r²SCAN with semicore states predicts that an O atom (bonded to 2 In and 1 Ga at 1.82 to 2.18 Å) in melt-quenched amorphous InGaZnO<sub>4</sub> (quench rate 3 K/ps) (defect-free, quenched sample 7) (remark: such values missed their lab check; a learned potential made the glass) has a ¹⁷O C_Q of 4.35 MHz.